DFT results

tetragonal germanium oxide, Ru on the Ge site (RuGe), charge 0, spin 1, about D2h symmetry; r²SCAN on HSE06 geometries; total spin population on the Ge atoms: 0.00 electrons; total spin population on the O atoms: 0.57 electrons; total spin population on the Ru atoms: 1.43 electrons